Simulation summary

When o-HfO2 (Pca2₁, polar) ((101) orientation, -3% biaxial strain, uniform P reversal, polar ↔ spacer layer exchange) is calculated with PBEsol (remark: not checked against measurements), the barrier height for polarization switching is 31.0 meV per formula unit and the Ps along c (ΔP/2) is 60.0 μC/cm².
When F-doped amorphous Ga-Zn-O (one F_O, Ga:Zn = 1:1) (fluorine incorporated as fluoride, bridging gallium (1.84 Å) and zinc (2.08 Å), defect charge +1) is calculated with r2SCAN (remark: a learned potential made the glass), the highest local vibrational mode frequency of the defect (harmonic, frozen host) is 480 cm⁻¹ and the net charge on that F (Bader partitioning) is -0.78 e.
When a Zn atom (bonded to 4 O; to 5 O without the defect; 3.35 Å from the defect) at interstitial H (charge -1; as a hydroxyl; nearest metals Ga at 2.2 Å, Zn at 2.4 Å, In at 2.7 Å, Ga at 2.8 Å and Zn at 2.9 Å) in InGaZnO4 (amorphous, low density, 5.53 g/cm³) is calculated with r2SCAN (remark: not checked against measurements; a learned potential made the glass; metals trap two of the electrons, and in HSE06 such forms are almost never as stable as charge +1; includes a lasting rearrangement of the glass; without the cell's charged background, about 0.2 eV higher per unit of positive charge; with the core hole its sign may differ), the Zn 1s binding energy shift in the initial-state approximation, relative to the Zn mean in the pristine film is -0.53 eV and the initial-state ΔBE(Zn 1s) vs. the same atom without the defect is -0.58 eV.
We ran r2SCAN+rVV10 on O3 adsorbed on the bare (111) facet of Cu (intact molecule, surface coverage 1.14 nm^-2) (remark: at best metastable, as a reacted form is lower in r2SCAN+rVV10) and found that its Q_Bader(adsorbate), net is -1.16 e and its adsorbate-induced work-function shift, Δφ is 0.45 eV.
We ran r2SCAN+rVV10 on polar o-Hf0.5Zr0.5O2 with 6.25% of the cations replaced by Ge (film orientation (001), biaxial strain 0%, alloy model: one Hf15Zr15Ge2O64 SQS, domain state: single, tensor axes: 1 = long axis, 3 = P direction from the fluorite reference) (remark: not checked against measurements) and found that its elastic stiffness C44 is 86 GPa, its elastic stiffness C55 is 69 GPa and its elastic stiffness C66 is 112 GPa.
When a Ga atom (bonded to 5 O; 2.71 Å from the defect) at interstitial H (charge +1; as a hydroxyl; nearest metals Ga at 2.5 Å, Ga at 2.5 Å, In at 2.6 Å, Ga at 2.7 Å and In at 3.1 Å) in In-Ga-Zn oxide (amorphous, 2:2:1 metal atomic ratio) is calculated with LAK on r2SCAN geometries (remark: such values missed their lab check; a learned potential made the glass), the ⁷¹Ga quadrupole coupling C_Q (eQV_zz/h) is 14.1 MHz.
We ran r2SCAN+rVV10//rev-vdW-DF2 on the H-elimination step cyclo[CH2CH2CH2CH2CH2]* → cyclo[CH2CH2CH2CH2CH]* + H* on an Ru(0001) slab (remark: not checked against measurements) and found that its reaction energy relative to isolated adsorbed species, without coadsorbate interactions is -0.39 eV.
When the second intermediate in the aqueous cleavage of the Si-O bond of Si(OSiH3)3-OH (a cluster model of SiO2) by HF2⁻ with NH4⁺ (3 further explicit waters, etchant at 1 mol/L, its parts already together, associative path; at this point: adduct) is calculated with ωB97M-V/SMD//B3LYP-D4, the Si-O Wiberg bond order (bond to the leaving group) is 0.45, the IAO net charge q(Si) of the central atom is 1.90 e, the partial charge on the leaving oxygen from intrinsic atomic orbital analysis is -0.73 e and the new-bond Si–F Wiberg index is 0.47.